Calculated properties

formula	space group	case	method	remark	result
the aqueous cleavage of the Si-O bond of Si(OSi(OH)3)2(OH)-OSi(OH)3 (a cluster model of SiO2) by water	-	3 further explicit waters, in pure water, associative path	PBE0-D3(BJ)/SMD//B3LYP-D4	this method missed its lab check; the change with temperature is unreliable	log10 of the per-bond transition state theory rate in s⁻¹ at 80 °C in pure H2O -0.8; log10 of the per-bond transition state theory rate in s⁻¹ at 160 °C in pure H2O -0.2
O2* dissociation into 2 O* on the Al/Rh-terminated RhAl(110) surface	-	-	harmonic transition-state theory on optB88-vdW//rev-vdW-DF2	the same calculation in rev-vdW-DF2 missed its lab check on barriers; it probably has a faster way to split	200 °C forward rate constant, log10(k/s⁻¹) 13.0; 300 °C forward rate constant, log10(k/s⁻¹) 13.0; 400 °C forward rate constant, log10(k/s⁻¹) 13.0; log10 of the reverse rate coefficient in s⁻¹ per surface site at 300 °C, for unit coverages of the reacting species -26.8; log10 of the reaction probability per gas-surface collision at 300 °C 0.0
amorphous InGaZnO4 with a low mass density of 5.53 g cm⁻³	-	O atom (bonded to 1 In, 1 Ga and 2 Zn; 3.12 Å from the defect) at interstitial H (charge +1; as a hydroxyl; nearest metals Zn at 2.4 Å, In at 2.6 Å, In at 2.7 Å, Ga at 2.9 Å and In at 3.4 Å)	HSE06 on r²SCAN geometries	such values missed their lab check; a learned potential made the glass; includes a lasting rearrangement of the glass	oxygen-17 quadrupolar coupling C_Q 4.06 MHz
acetylacetone (enol) adsorbed on hydroxylated β-Ga2O3(010), with 5.8 terminal OH and 5.8 bridging OH per nm²	-	adsorbed as the whole molecule, 0.73 per square nanometre	r²SCAN+rVV10	at best metastable, as a reacted form is lower in r2SCAN+rVV10	deformation energy of the substrate 0.31 eV; deformation energy of the adsorbate 0.10 eV; interaction energy of the deformed adsorbate and surface -1.61 eV; E_ads,nl (nonlocal dispersion part of the adsorption energy) -0.49 eV
the reaction CH3C* → CH2C* + H* on Mo(321)	-	-	optB88-vdW//rev-vdW-DF2	the same calculation in rev-vdW-DF2 missed its lab check	activation energy from the adsorbed reactant 0.30 eV
indium zinc oxide (amorphous, 5 In per 1 Zn)	-	In atom (neighbours O at 2.10, 2.13, 2.25, 2.32 and 2.38 Å; nearest metal In at 3.32 Å; 4.0 Å from the defect) at an O vacancy (charge +2; the missing O was bonded to 4 In; nearest metals In at 2.1 Å, In at 2.2 Å, In at 2.3 Å, In at 2.3 Å and In at 3.4 Å)	HSE06 on r²SCAN geometries	such values missed their lab check, which had only other elements; a learned potential made the glass; includes a lasting rearrangement of the glass	¹¹⁵In quadrupole coupling C_Q (eQV_zz/h) -246 MHz; quadrupole asymmetry parameter η 0.61
methylated amorphous SiO2 (a model of SiOCH), with 2.8 Si-CH3 and 1.4 OH per nm²	-	reaction OH* + CF3COOH → O2CCF3* + H2O, 1.45 nm² cell, gas at 10 Pa	transition-state theory on optB88-vdW//r²SCAN+rVV10	r2SCAN+rVV10 missed its lab check on sticking probabilities; one patch of a glass that a learned potential made; the slab may have a lower form	log10(r_net / s⁻¹) per site at 150 °C, competing reactions neglected -3.9; log10(r_net / s⁻¹) per site at 250 °C, competing reactions neglected -3.4; log10(r_net / s⁻¹) per site at 350 °C, competing reactions neglected -3.1; log10(r_net / s⁻¹) per site at 450 °C, competing reactions neglected -2.8
silicon	Fd-3m, No. 227	Si primary knock-on atom (PKA), 144-atom cell, T = 0 K, struck atom bound to 4 Si atoms, initial momentum tilted about 3° from [311] and 32° from the direction of a bonding partner, Si atom 2.0 Å forward along the recoil axis at a lateral offset of 1.2 Å	r²SCAN molecular dynamics	-	maximum PKA displacement at a recoil energy of 6.91 eV 1.12 Å; maximum PKA displacement at a recoil energy of 9.95 eV 1.67 Å; maximum PKA displacement at a recoil energy of 10.9 eV 2.04 Å; maximum PKA displacement at a recoil energy of 11.9 eV 2.65 Å; maximum PKA displacement at a recoil energy of 14.3 eV 3.15 Å; maximum PKA displacement at a recoil energy of 17.2 eV 3.49 Å